First-principles data

According to CHGNet 0.3.0 (machine-learned potential), the BAlN2(11-20) surface (P3m1) (d_slab = 8.6 Å) has a surface energy σ of 0.25 J/m².